HSE06 hybrid DFT run on monoclinic hafnium dioxide (P2_1/c, no. 14), La_Hf–Sc_Hf, charge -1, spin 1/2, about C1 symmetry, nucleus: Hf with 7 O at 2.02 to 2.30 Å, 3.82 Å from the atom with the most spin (remark: this charge is never the stable one; the isotropic part lacks core polarization) finished: principal ¹⁷⁷Hf hyperfine value (smallest in size) = -1.26 MHz, principal ¹⁷⁷Hf hyperfine value (middle in size) = -1.42 MHz, principal ¹⁷⁷Hf hyperfine value (largest in size) = 5.00 MHz